First-principles data

Q: What does RPBE//rev-vdW-DF2 give for CH₃CHOH* → CH₂CHOH* + H* on Cu(111) (remark: not checked against measurements)?
A: The surface reaction energy ΔE, each adsorbate in its own cell is -0.02 eV.

Q: What does optB88-vdW//r2SCAN+rVV10 give for the reaction Si(nPr)Cl3 → SiC3H7Cl2* + Cl* (Si(nPr)Cl3 = trichloro(propyl)silane) on TiN(100) (clean surface) (1.16 nm² cell) (remark: not checked against measurements)?
A: The reaction energy with the products still adsorbed, referenced to the separated reactants is -2.52 eV.